Calculated properties

compound & system & theory & remark & result \\
\hline
(CH₃)₂NNH₂(a) → CH₃N(CH₂)NH₂(a) + H(a) on Ir(111) precovered with 1.9 hexafluoroacetylacetonato ligands/nm² & 1.61 nm² cell, hfac: hexafluoroacetylacetonate & harmonic transition-state theory on r2SCAN+rVV10//rev-vdW-DF2 & the same calculation in rev-vdW-DF2 missed its lab check on clean surfaces' barriers; may be too fast, as any rise to the separated fragments isn't counted & log10 of the forward rate constant in s⁻¹ (200 °C) 5.8; log10 of the forward rate constant in s⁻¹ (300 °C) 7.1; log10 of the forward rate constant in s⁻¹ (400 °C) 8.0 \\
HCOOH* → COOH* + H* step on the (0001) facet of Ru precovered with 1.3 DMBD per nm² & 1.59 nm² cell, dmbd: 2,3-dimethylbutadiene & harmonic transition-state theory on RPBE//rev-vdW-DF2 & - & log10 of the forward rate constant in s⁻¹ (200 °C) 6.9; log10 of the forward rate constant in s⁻¹ (300 °C) 7.8; log10 of the forward rate constant in s⁻¹ (400 °C) 8.5; log10 of the backward rate constant in s⁻¹ (300 °C, per site at unit coverages) 2.0 \\
MoO₂Br₂* dissociation to MoOBr₂* + O* on H/Mo(321) with 10.8 H atoms/nm² & in-plane cell area 1.11 nm² & harmonic transition-state theory on r2SCAN+rVV10//rev-vdW-DF2 & the same calculation in rev-vdW-DF2 missed its lab check on clean surfaces' barriers; it may split as it lands; a ligand has nearly left the adsorbed molecule; may be too fast, as any rise to the separated fragments isn't counted; further bonds break past the saddle & log10 of the forward rate constant in s⁻¹ (200 °C) 6.8; log10 of the forward rate constant in s⁻¹ (300 °C) 7.9; log10 of the forward rate constant in s⁻¹ (400 °C) 8.6 \\
reaction Rh(EtCp)(chd)* → Rh(cyclo[CH2CHCHCHCHCH])(EtCp)* + H* on Rh(111) precovered with 7.6 O per nm² & 1.57 nm² cell, chd: 1,3-cyclohexadiene & harmonic transition-state theory on r2SCAN+rVV10//rev-vdW-DF2 & the same calculation in rev-vdW-DF2 missed its lab check on clean surfaces' barriers; the energy of spin polarization is rev-vdW-DF2's; the layer rearranges into a lower form than its reference; includes a transfer of charge that depends on the cell, and is probably overstated; the layer has a lower arrangement that the search missed; counts from the reactant's rearranged layer; the top may be too high, as its layer is in a higher form than the reactant's; the search may have missed a lower arrangement of the layer; the slab's lower magnetic state isn't used; may be too fast, as any rise to the separated fragments isn't counted & log10 of the forward rate constant in s⁻¹ (200 °C) 11.7; log10 of the forward rate constant in s⁻¹ (300 °C) 11.8; log10 of the forward rate constant in s⁻¹ (400 °C) 11.9 \\
reaction Zr(MeCp)2(CH3)* → Zr(MeCp)2* + CH3* on Al-terminated D023-ZrAl3(110) & - & harmonic transition-state theory on RPBE//rev-vdW-DF2 & - & log10 of the forward rate constant in s⁻¹ (200 °C) 6.6; log10 of the forward rate constant in s⁻¹ (300 °C) 7.7; log10 of the forward rate constant in s⁻¹ (400 °C) 8.5; log10 of the backward rate constant in s⁻¹ (300 °C, per site at unit coverages) 5.7 \\
reaction TiCpCl3* → TiCpCl2* + Cl* on Si-terminated C54-TiSi2(111) precovered with 3.7 N(CH3)2 per nm² & in-plane cell area 1.36 nm² & harmonic transition-state theory on RPBE//rev-vdW-DF2 & the layer rearranges into a higher form than its reference, and a lower one may exist; may be too fast, as any rise to the separated fragments isn't counted; the reactant is unbound in this method, so this means little & log10 of the forward rate constant in s⁻¹ (200 °C) -2.1; log10 of the forward rate constant in s⁻¹ (300 °C) 0.5; log10 of the forward rate constant in s⁻¹ (400 °C) 2.3 \\
Ni(PF₃)₄* ⟶ Ni(PF₃)₃* + PF₃* on Al/Ni-terminated NiAl(110) with an H areal density of 11.0 atoms per nm² & in-plane cell area 1.64 nm² & harmonic transition-state theory on optB88-vdW//rev-vdW-DF2 & the same calculation in rev-vdW-DF2 missed its lab check on clean surfaces' barriers; may be too fast, as any rise to the separated fragments isn't counted & log10 of the forward rate constant in s⁻¹ (200 °C) 1.2; log10 of the forward rate constant in s⁻¹ (300 °C) 3.5; log10 of the forward rate constant in s⁻¹ (400 °C) 5.1; log10 of the reaction probability per collision from the gas (300 °C, if the layer doesn't block it) -7.5 \\
C₂H₅_ads → C₂H₄_ads + H_ads on aluminum-terminated Ni₂Al₃(10-11) & - & harmonic transition-state theory on optB88-vdW//rev-vdW-DF2 & the same calculation in rev-vdW-DF2 missed its lab check on barriers & log10 of the forward rate constant in s⁻¹ (200 °C) 1.1; log10 of the forward rate constant in s⁻¹ (300 °C) 3.2; log10 of the forward rate constant in s⁻¹ (400 °C) 4.6; log10 of the backward rate constant in s⁻¹ (300 °C, per site at unit coverages) 0.4 \\